At the GW (G0W0 from r2SCAN) level, Cu substituting for Mo in ZrMo2O8 (P-3m1) (16.7% Cu) shows a computed maximum gap around the Fermi energy of 2.379 eV and a computed E_LUMO − E_HOMO of 0.900 eV.
At the DFT (r2SCAN) level, O8SeTi3 (P1, #1) shows a computed maximum gap around the Fermi energy of 2.860 eV and a computed E_LUMO − E_HOMO of 2.860 eV.